Calculated properties

crystal, symmetry, system, theory, remark, E_vac − E_VBM [eV]
LaV3O9, P21/m, (001) facet, DFT-r2SCAN, -, 7.79
BaSbF5, Pbcm, (010) facet, DFT-r2SCAN, -, 7.03
Sr2BeO3, C2/c, (001) surface, DFT-r2SCAN, -, 3.03
bismuth(III) oxide, P-3m1, (01-11) facet, DFT-r2SCAN, -, 4.81
MgAl2SiN4, Pmn21, (110) facet, DFT-r2SCAN, -, 5.06
γ-Ca2SiO4, Pnma, (100) surface, r²SCAN+rVV10, -, 4.54
NdMg2RuO6, Pc, (010) facet, DFT-r2SCAN, 4f levels left out, 6.14
Li4ScF7, F-43m, (110) facet, DFT-r2SCAN, -, 8.80
SiH, P-3m1, (0001) facet, r²SCAN+rVV10, -, 5.31
LuInO3, Ibca, (111) surface, DFT-r2SCAN, -, 6.06
barium zincate, P3121, (01-12) facet, DFT-r2SCAN, -, 4.48
chalcopyrite magnesium silicon arsenide, I-42d, (110) facet, DFT-r2SCAN, -, 5.46
manganese(II) arsenate, P21/c, (100) facet, r²SCAN+U, -, 6.62
Ba2LaFe3O9, P-3m1, (11-20) facet, DFT-r2SCAN, -, 5.40
TiGeF6, Fm-3m, (210) facet, DFT-r2SCAN, -, 7.86
orthorhombic nickel(II) arsenate, -, (131) facet, r²SCAN+U, -, 6.93